Computed values

| Crystal | Symmetry | System | Method | Remark | Result |
|---|---|---|---|---|---|
| Na4MoN2S2 | P-1 | - | DFT-PBEsol | doubtful | mh* (harmonic average over directions) 4.130 m₀ |
| Pd3Au3Ag | P63/m | (0001) surface, 11.7 Å film | r2SCAN+SOC | - | density of states within about 0.2 eV of the Fermi energy 0.571 states/eV per atom |